Computed values

crystal, space group, system, theory, remark, result
"O-terminated TiN(111) (1 ML of O on the sites of the next N layer, with H on one third of the O atoms)", -, "C atom (in C7H18NSi, which has no bond to the surface; bonded to 2 H and 2 C; one of 2 alike) of reacted trimethyl(pyrrolidino)silane (turned into C7H18NSi (with H from the slab, with no bond to the surface)), adsorbate coverage of 1.08 per nm²", r²SCAN ΔSCF on r²SCAN+rVV10 geometries, "not checked against measurements; an idealized termination; other products may be lower; the hole is probably overscreened in this small cell; a charge-transfer final state, so the main line may lie higher", "core-level C 1s binding-energy shift (relative to C bonded to 2 H and 2 C in gaseous SiMe3(NC4H8), after adding the adsorbate-free surface's work function) -0.30 eV; final-state (screening) part of the C 1s shift (relative to C bonded to 2 H and 2 C in gaseous SiMe3(NC4H8), after adding the adsorbate-free surface's work function) -1.44 eV"
a C dangling bond (backed by three Si) near the interface of SiO2 on the polar faces of 4H-SiC, -, "0.8 Å into the 4H-SiC from interface 2, the C face, (000-1), of 4H-SiC against SiO2, total charge -1, reaction: C-H + H in a bond of the channel → bare C + H2", r2SCAN, "one path at one site in one model; the bonds that change differ from those named; an end point may not be fully relaxed; a higher saddle may be missing; more than one step, with one saddle converged; the path dips below its end; the same calculation in HSE06 missed its lab check", "back-reaction barrier, E_b,rev 2.87 eV"
isolated system of one neutral beryllium atom and one neutral thallium atom, -, "pair energy minus the sum of the isolated-atom energies, lowest state found", scalar-relativistic r²SCAN, "not checked against measurements; lacks spin-orbit coupling, which matters here", pair potential V(r) at r = 1.3 Å 14.47 eV; pair potential V(r) at r = 1.4 Å 9.631 eV; pair potential V(r) at r = 1.5 Å 6.334 eV; pair potential V(r) at r = 1.6 Å 4.086 eV; pair potential V(r) at r = 1.8 Å 1.561 eV; pair potential V(r) at r = 2 Å 0.207 eV
an isolated pair of neutral Y and Ta atoms, -, "lowest electronic state found, relative to the separate atoms", scalar-relativistic PBE0, not checked against measurements, pair potential V(r) at r = 0.8 Å 582.8 eV; pair potential V(r) at r = 0.9 Å 357.5 eV; pair potential V(r) at r = 1 Å 221.4 eV
gas-phase reaction ZrF(NMe2)3 → Zr(NMe2)3 + F, -, -, a collision-limit estimate on CCSD(T)//PBE0-D3(BJ), not checked against measurements, upper limit of log10 k∞ (k∞ in s⁻¹) at 200 °C -55.4; upper limit of log10 k∞ (k∞ in s⁻¹) at 300 °C -42.8; upper limit of log10 k∞ (k∞ in s⁻¹) at 400 °C -33.9
aqueous [FeCl6]³⁻, -, "octahedral, sextet", ωB97M-V/SMD//B3LYP-D4 with no outer waters, -, net atomic charge of iron from intrinsic atomic orbitals 1.65 e; mean partial charge per chlorine ligand in the intrinsic atomic orbital basis -0.77 e; Fe atomic spin density 4.21
"α-PdCl2, (110) surface", -, "reaction Pd* + PMe3(g) → Pd(PMe3)* at a top Pd atom (originally bonded to 4 Cl), 1.55 nm² slab cell", r²SCAN+rVV10, not checked against measurements, reaction energy of the ligand uptake step -1.53 eV
gaseous BF3(NH3), -, name: amminetrifluoroboron, B2GP-PLYP-D3(BJ)//ωB97X-D3(BJ), not checked against measurements, VIE 13.42 eV; adiabatic ionisation energy (cation relaxes to weakly associated fragments) 10.54 eV
amorphous InGaZnO4, -, "In atom (neighbours O at 2.07, 2.07, 2.08, 2.17 and 2.38 Å; nearest metal In at 3.20 Å; 3.88 Å from the defect) at interstitial H (charge 0; as H on metal; nearest metals Zn at 1.7 Å, Zn at 2.0 Å, Ga at 2.7 Å, Zn at 2.9 Å and In at 3.2 Å)", r2SCAN, a learned potential made the glass; this method's Ga and In couplings were 30 to 70% too small in two measured radicals; the isotropic part lacks core polarization; this form is never the stable one in HSE06, A_iso(¹¹⁵In) -31.6 MHz; A_min(¹¹⁵In) (hyperfine principal value of smallest magnitude) -30.5 MHz; intermediate-magnitude principal value of the ¹¹⁵In hyperfine tensor -31.8 MHz; largest-magnitude principal value of the ¹¹⁵In hyperfine tensor -32.6 MHz
Pd in place of one Ni atom 1.7 Å below the Ni/Si-terminated NiSi(111) surface, -, axes b < a < c, r²SCAN+rVV10 on rescaled rev-vdW-DF2 geometries, the same calculation in rev-vdW-DF2 missed its lab check on pure metals, "reaction energy for substituting Pd for Ni, consuming solid Pd and forming ferromagnetic solid Ni 0.18 eV; energy of segregation from the corresponding site 4.0 Å deep to this site (negative if favorable) -0.09 eV"
zinc-blende SiC, -, "carbon–silicon divacancy, 3C polytype, charge +1, spin 3/2, about C3v symmetry, nucleus: C with 4 Si at 1.88 to 1.89 Å, 2.92 Å from the atom with the most spin, mean of 6 alike", r²SCAN on HSE06 geometries, a state with opposed spins is lower; not HSE06's ground state; in a test radical the isotropic part was over 25% off the all-electron value, isotropic HFCC for ¹³C 6.75 MHz; b(¹³C) (where A∥ = a + 2b) 1.68 MHz
V_O near the interfaces of a HfO2/SiO2 bilayer on Si(110), -, "1.0 Å into the amorphous SiO2 from interface 2, the first interface of SiO2 with HfO2, at a site bonded to 2 Hf + 1 Si", HISS, one site in one model; one charge is only metastable; the same calculation in HSE06 missed its lab check, thermodynamic transition level ε(+1/0) relative to the Si valence band maximum -0.12 eV
"fluorinated α-Al2O3(0001), θ(F) = 10.2 nm⁻²", -, "ligand transfer F* + SiCl2(CH3)2 → Cl* + SiFCl(CH3)2, which hands Cl to a top Al atom (originally bonded to 2 O and 2 F), 1.37 nm² slab cell", ωB97M-V//r²SCAN+rVV10, not checked against measurements; the starting site has a lower form, "reactant adsorption energy before reaction (negative means binding) -0.70 eV; overall reaction energy, separated reactants to separated products -0.28 eV; energy of the adsorbed products relative to the separated reactants, before desorption -0.79 eV; energy of the desorbed gaseous product relative to its adsorbed state 0.50 eV"
HfZrO4, "Pc, no. 7", "C dopant on an O site adjacent to the H interstitial, polar orthorhombic phase, Hf and Zr in alternate (001) planes, charge -1, at a 4-fold site of O, C1 symmetry, atom: the defect's C, with 1 H, 2 Hf, 2 Zr and 4 O as neighbours", r2SCAN, -, Einstein frequency along the stiffest axis (all other atoms fixed) 1022 cm⁻¹; single-atom vibrational frequency along the axis of intermediate stiffness with all other atoms frozen 701 cm⁻¹; lowest principal Einstein frequency of the atom with the rest of the lattice held fixed 578 cm⁻¹
reactant complex of the gas-phase reaction Ru(tmm)(CO)2 + Si(OH)(CH3)(OSiH3)2 → RuH(OSi(CH3)(OSiH3)2)(tmm)(CO)2, -, singlet; second reactant: a molecular model of a silanol beside a methyl; surface modeled: a low-k organosilicate; tmm: trimethylenemethane, ωB97X-D3(BJ), -, bond order (Mayer) of the additional C···Si bonding interaction between the reactants 0.15; sum of Hirshfeld charges on the atoms of the first reactant 0.14 e
GaN, "P63mc, no. 186", "IDB*-type inversion domain boundary on the (10-10) plane, 3% out-of-plane compression, with work against the resulting constant stress counted in the energy", HSE06 on r²SCAN geometries, not checked against measurements, planar fault energy 354 mJ/m²